First-principles data

With r2SCAN+rVV10, we obtain for the reaction N(surface) + 3 HF(g) → 3 F(surface) + NH3(g) on F-substituted β-Si₃N₄(0001) (rearranged, initially clean, 1.3 N replaced per nm², 3 F per replaced N) (1.50 nm² cell) (remark: not checked against measurements; a rebuilt layer, which a real surface needn't reach; its edge-sharing tetrahedra may be unusually reactive) a mean ΔE_rxn from zero up to this coverage of -8.91 eV and an average reaction energy from 0.7 per nm² to this coverage of -9.49 eV.
Calculations on the reaction 1/2 Cl2(g) → Cl(surface) on Ni(111) slab, initially bare, with Cl surface coverage of 9.6 atoms per square nanometre (0.62 nm² cell) with RPBE//r2SCAN+rVV10 (remark: r2SCAN+rVV10 missed its lab check; its electronic state is in doubt) yield a mean ΔE_rxn from zero up to this coverage of -1.06 eV and an average reaction energy from 6.4 per nm² to this coverage of 0.15 eV.
With r2SCAN+rVV10, we obtain for the reaction NH3(g) → N(surface) + 3/2 H2(g) on Cu(111) slab, initially bare, with N surface coverage of 6.1 atoms per square nanometre (0.66 nm² cell) (remark: this method missed its lab check; a rebuilt layer, which a real surface needn't reach) a mean ΔE_rxn from zero up to this coverage of 2.01 eV.
With r2SCAN+rVV10, we obtain for the reaction 1/2 Cl2(g) → Cl(surface) on initially bare Al(111), after adsorbing 10.9 Cl per nm² (0.83 nm² cell) (remark: this method missed its lab check; a rebuilt layer, which a real surface needn't reach) a mean ΔE_rxn from zero up to this coverage of -2.34 eV and an average reaction energy from 7.3 per nm² to this coverage of -2.32 eV.
Calculations on the reaction H(surface) + 1/2 Cl2(g) → Cl(surface) + 1/2 H2(g) on H-capped Si(100)-(2×1) dimer surface, one H per dimer atom, after Cl substitution of 5.1 H per square nanometre (1.18 nm² cell) with rev-vdW-DF2//r2SCAN+rVV10 (remark: r2SCAN+rVV10 missed its lab check on metals) yield a mean ΔE_rxn from zero up to this coverage of -1.68 eV.
With rev-vdW-DF2//r2SCAN+rVV10, we obtain for the reaction O(surface) + 2 HCl(g) → 2 Cl(surface) + H2O(g) on initially bare rutile SnO2(110), after replacing 4.7 O per nm² by 2 Cl each (1.29 nm² cell) (remark: not checked against measurements; sensitive to the slab's thickness) a mean ΔE_rxn from zero up to this coverage of -1.50 eV and an average reaction energy from 3.1 per nm² to this coverage of -0.92 eV.
Calculations on the reaction NH3(g) → N(surface) + 3/2 H2(g) on RuAl (110) surface, bare before adsorption, with 16.0 × 10¹⁴ N atoms/cm² adsorbed (1.00 nm² cell) with rev-vdW-DF2//r2SCAN+rVV10 (remark: r2SCAN+rVV10 missed its lab check; a rebuilt layer, which a real surface needn't reach; r2SCAN+rVV10's magnetism here may be an artefact) yield a mean ΔE_rxn from zero up to this coverage of 0.39 eV.
With RPBE//r2SCAN+rVV10, we obtain for the reaction Cl(g) → Cl(surface) on rearranged form of bare C54-TiSi2(001), after adsorbing 15.3 Cl per nm² (1.57 nm² cell) (remark: not checked against measurements; a rebuilt layer, which a real surface needn't reach) a mean ΔE_rxn from zero up to this coverage of -2.90 eV.
With rev-vdW-DF2//r2SCAN+rVV10, we obtain for the reaction O(surface) + 2 HF(g) → 2 F(surface) + H2O(g) on fluorinated MgO(111) with 13.1 bridging F atoms per nm², in which 2.2 O atoms per nm² are then each replaced by 2 F (0.92 nm² cell) (remark: not checked against measurements; a rebuilt layer, which a real surface needn't reach) a mean ΔE_rxn from zero up to this coverage of -0.89 eV and an average reaction energy from 1.1 per nm² to this coverage of -1.55 eV.
With r2SCAN+rVV10, we obtain for the reaction OH(surface) + 1/2 Cl2(g) → Cl(surface) + 1/2 O2(g) + 1/2 H2(g) on hydroxylated monoclinic HfO₂(-111) with terminal and bridging OH coverages of 2.3 and 2.3 per nm², in which 0.8 OH per nm² have been replaced by Cl (1.31 nm² cell) (remark: not checked against measurements) a mean ΔE_rxn from zero up to this coverage of 0.96 eV.
With r2SCAN+rVV10, we obtain for the reaction H2O(g) → O(surface) + H2(g) on TiN (100) surface, bare before adsorption, with 16.8 × 10¹⁴ O atoms/cm² adsorbed (0.71 nm² cell) (remark: not checked against measurements; a rebuilt layer, which a real surface needn't reach; the slab may be too thin) a mean ΔE_rxn from zero up to this coverage of -0.80 eV.
Calculations on the reaction OH(surface) + HCl(g) → Cl(surface) + H2O(g) on GaN(0001) with 75% of the surface Ga atoms terminated by OH and 25% by H₂O, after replacement of 2.9 OH/nm² with Cl (1.05 nm² cell) with RPBE//r2SCAN+rVV10 (remark: not checked against measurements; the polar slab has an unscreened field; the starting surface has a lower form) yield a mean ΔE_rxn from zero up to this coverage of -0.40 eV and an average reaction energy from 1.0 per nm² to this coverage of -0.36 eV.
Calculations on the reaction OH(surface) + HCl(g) → Cl(surface) + H2O(g) on hydroxylated wz-ZnO(0001) with a bridging OH density of 5.6 nm⁻², after 1.8 nm⁻² of the OH were replaced by Cl (1.08 nm² cell) with r2SCAN+rVV10 (remark: not checked against measurements; a rebuilt layer, which a real surface needn't reach; the polar slab has an unscreened field) yield a mean ΔE_rxn from zero up to this coverage of -1.15 eV and an average reaction energy from 0.9 per nm² to this coverage of -1.10 eV.
With r2SCAN+rVV10, we obtain for the reaction Cl(g) → Cl(surface) on Pd(110) slab, initially bare, with Cl surface coverage of 14.0 atoms per square nanometre (0.86 nm² cell) (remark: this method missed its lab check; a rebuilt layer, which a real surface needn't reach; its electronic state is in doubt; r2SCAN+rVV10's magnetism here may be an artefact) a mean ΔE_rxn from zero up to this coverage of -2.79 eV.
With rev-vdW-DF2//r2SCAN+rVV10, we obtain for the reaction 1/2 Br2(g) → Br(surface) on initially bare Ir(111), after adsorbing 11.8 Br per nm² (0.76 nm² cell) (remark: r2SCAN+rVV10 missed its lab check; a rebuilt layer, which a real surface needn't reach) a mean ΔE_rxn from zero up to this coverage of -1.09 eV and an average reaction energy from 7.9 per nm² to this coverage of -0.31 eV.
With rev-vdW-DF2//r2SCAN+rVV10, we obtain for the reaction HF(g) → F(surface) + 1/2 H2(g) on (2×1) O/Mo(110) surface (1/2 ML O in 3-fold hollows) with an additional 10.7 adsorbed F per nm² (1.12 nm² cell) (remark: r2SCAN+rVV10 missed its lab check; a rebuilt layer, which a real surface needn't reach) a mean ΔE_rxn from zero up to this coverage of -0.71 eV.